DFT results

Compound	System	Functional	Remark	ΔBE(Co 2p3/2) vs. the substrate peak [eV]
bare Co(0001)	surface Co atom (bonded to 9 Co, and to O of the adsorbate; 0.1 Å above the adsorbate-free surface's top heavy atom; one of 2 alike) beside intact adsorbed EtCOOH, coverage 1.19 per nm²	PBEsol ΔSCF on r2SCAN+rVV10 geometries	its lab check passed, but had no case like this; about the mean of a spin-split line	-0.25